Q: What does HSE06+SOC give for monoclinic GePtS2Se [C2/m]?
A: The intrinsic thermopower along the most conductive direction at 900 K is -556 uV/K, the Seebeck coeff. (intrinsic, 2nd most conductive direction, 900 K) is -331 uV/K and the intrinsic S at T = 900 K along the principal axis with the smallest σ is -455 uV/K.